DFT results

Fe on B's site in free-standing monolayer h-BN by HSE06 → preferred charge state when the Fermi level lies at the middle of the band gap 0.00 e, upper end of the range of stable charges 0.00 e, most negative stable charge state -1 e
isolated Al adatom on an unsupported GaTe monolayer by HSE06 → preferred charge state when the Fermi level lies at the middle of the band gap 1 e, upper end of the range of stable charges 1 e, most negative stable charge state 0.00 e
Te_S + V_S pair on opposite faces of a free-standing 2H-WS2 monolayer by dielectric-dependent range-separated hybrid r2SCAN → preferred charge state when the Fermi level lies at the middle of the band gap 0.00 e, upper end of the range of stable charges 0.00 e, most negative stable charge state -1 e
vanadium on Sn's site in free-standing monolayer 1T-SnS2 by r2SCAN+rVV10 → preferred charge state when the Fermi level lies at the middle of the band gap 0.00 e
Ga on In's site beside a vacancy of Se in free-standing monolayer InSe by rev-vdW-DF2 → preferred charge state when the Fermi level lies at the middle of the band gap 0.00 e
Sb substitutional at the S site of freestanding single-layer GaS by HSE06 → preferred charge state when the Fermi level lies at the middle of the band gap -1 e, upper end of the range of stable charges 1 e, most negative stable charge state -1 e
Fe on Zr's site in free-standing monolayer 1T-ZrSe2 by dielectric-dependent range-separated hybrid r2SCAN → preferred charge state when the Fermi level lies at the middle of the band gap -1 e, upper end of the range of stable charges 0.00 e, most negative stable charge state -2 e
Te-for-Se substitution in a suspended 2H Janus MoSSe monolayer by dielectric-dependent range-separated hybrid r2SCAN → preferred charge state when the Fermi level lies at the middle of the band gap 0.00 e, sole thermodynamically stable charge 0.00 e
an adatom of Au on free-standing monolayer WSi2N4 by rev-vdW-DF2 → preferred charge state when the Fermi level lies at the middle of the band gap -1 e
NO at the S site of a free-standing CdI2-type (1T) HfS2 monolayer by dielectric-dependent range-separated hybrid r2SCAN → preferred charge state when the Fermi level lies at the middle of the band gap -1 e, upper end of the range of stable charges 0.00 e, most negative stable charge state -1 e
Te-site CH2 substitutional in a freestanding trigonal-prismatic (2H) MoTe2 monolayer by dielectric-dependent range-separated hybrid r2SCAN → preferred charge state when the Fermi level lies at the middle of the band gap 0.00 e, upper end of the range of stable charges 0.00 e, most negative stable charge state -1 e
adsorbed F atom on an isolated MoS2 monolayer (2H polytype) with both in-plane lattice constants expanded by 4% by dielectric-dependent range-separated hybrid r2SCAN → preferred charge state when the Fermi level lies at the middle of the band gap 1 e, upper end of the range of stable charges 1 e, most negative stable charge state -1 e
Hf on W's site beside O on Se's site in free-standing monolayer 2H-WSe2 by r2SCAN+rVV10 → preferred charge state when the Fermi level lies at the middle of the band gap -1 e
free-standing single layer of 1T-PtS2 with one adsorbed nitrogen atom by dielectric-dependent range-separated hybrid r2SCAN → preferred charge state when the Fermi level lies at the middle of the band gap 0.00 e, upper end of the range of stable charges 1 e, most negative stable charge state -1 e
isolated Si adatom on an unsupported MoSi2N4 monolayer by rev-vdW-DF2 → preferred charge state when the Fermi level lies at the middle of the band gap 0.00 e
YAG (Y3Al5O12) (Ia-3d), interstitial Cl, with the pure elements as reservoirs by HSE06 (remark: a lower state may be missing; the guest may have taken a host atom's site; not checked against measurements) → favoured charge state with the Fermi energy at the middle of the band gap 0.00 e, formation energy in the +1 charge state with the Fermi level at the valence band maximum 2.69 eV, formation energy in the 0 charge state with the Fermi level at the valence band maximum 5.36 eV
Te-for-S substitution in a suspended 2H Janus WSSe monolayer by r2SCAN+rVV10 → preferred charge state when the Fermi level lies at the middle of the band gap 0.00 e